Computed values

DD-RSH-CAM predicts that a Te-on-Zn antisite defect (TeZn) in Cd$_2$ZnTe$_3$ (space group Cc) has an ε(+2/+1) − E$_v$ of 0.30 eV, an E$_c$ − ε(+2/+1) of 1.89 eV, an ε(+1/0) − E$_v$ of 0.72 eV, an E$_c$ − ε(+1/0) of 1.46 eV, an ε(0/-1) − E$_v$ of 1.56 eV and an E$_c$ − ε(0/-1) of 0.62 eV. DFT-r2SCAN gives the (11-24) SmPdSb surface (space group P6$_3$/mmc) (SmPdSb-terminated, with SmPdSb beneath) an out-of-plane displacement of outer antimony atoms (positive away from the slab centre) of 0.19 angstrom, an out-of-plane displacement of outer samarium atoms (positive away from the slab centre) of -0.18 angstrom and an out-of-plane displacement of outer palladium atoms (positive away from the slab centre) of -0.92 angstrom. DFT-r2SCAN predicts that a random alloy of Hf0.875V0.125O2 (space group P21/c) has a formation energy of -3.62 eV per atom. DFT-r2SCAN predicts that the (1 0 0) Heusler Co$_2$TaGa surface (terminated by a half-occupied layer of Co, with TaGa beneath) has an on-site magnetic moment μ of the outermost Co atoms of 1.21 μB.